In₂GeHfO₇ in Cm, +3% equibiaxial strain in (001)
functional: DFT-PBEsol
elastic strain energy: 14.70 meV atom⁻¹
average in-plane normal stress (+ tensile, − compressive): 5.632 GPa

Sn₈Pb₂Se₅Te₅ in Cm, biaxially strained by -2.4% in the (001) plane, cell otherwise fixed
functional: PET-MAD-S 1.6 (machine-learned potential)
elastic strain energy: 9.401 meV atom⁻¹
average in-plane normal stress (+ tensile, − compressive): -2.171 GPa

AlGaCo₂ in P4/mmm, uniaxial [110] strain of +1%
functional: PET-OMat-S (machine-learned potential)
elastic strain energy: 0.800 meV atom⁻¹
uniaxial stress (tension positive): 2.203 GPa

Ni₂Rb₃KO₄ in Amm2, biaxially strained by +2.4% in the (001) plane, cell otherwise fixed
functional: WC
remark: doubtful: it includes the strain energy of another functional's geometry
elastic strain energy: 17.76 meV atom⁻¹

SnSrLi₂S₄ in I-42m, uniaxial [100] strain of +2.4%
functional: CHGNet 0.3.0 (machine-learned potential)
elastic strain energy: 1.278 meV atom⁻¹
uniaxial stress (tension positive): 0.746 GPa

SnSi₅ in P3m1, sheared by +1.2% between the [0001] and [11-20] axes
functional: DFT-r2SCAN
elastic strain energy: 0.514 meV atom⁻¹
shear stress σs: 0.612 GPa

WSiC₂ in P3m1, -3% equibiaxial strain in (0001)
functional: SevenNet-0 (machine-learned potential)
elastic strain energy: 20.26 meV atom⁻¹
average in-plane normal stress (+ tensile, − compressive): -10.26 GPa

Cd₆SSe₅ in P3m1, sheared by +3.38% between the [0001] and [11-20] axes
functional: PET-OMat-S+D3(BJ) (machine-learned potential)
elastic strain energy: 1.230 meV atom⁻¹
shear stress σs: 0.417 GPa

FePt3Ni2 in P2/m, +0.8% biaxial strain in the (001) plane
functional: EAM (force field)
elastic strain energy: 1.437 meV atom⁻¹
average in-plane normal stress (+ tensile, − compressive): 2.257 GPa

lithium metatitanate (Li₂TiO₃) in C2/c, biaxially strained by -2.4% in the (001) plane, cell otherwise fixed
functional: rigid-ion Morse (force field)
elastic strain energy: 11.74 meV atom⁻¹
average in-plane normal stress (+ tensile, − compressive): -9.391 GPa

AlBN2 in Imm2, +1.6% uniaxial strain along [010]
functional: PBE+D3(BJ)
elastic strain energy: 0.259 meV atom⁻¹
uniaxial stress (tension positive): 0.533 GPa

Cd₈Se₃Te₅ in Pm, -3.6% axial strain along [010] at fixed cross-section
functional: bond-order (force field)
elastic strain energy: 8.153 meV atom⁻¹
uniaxial stress (tension positive): -2.355 GPa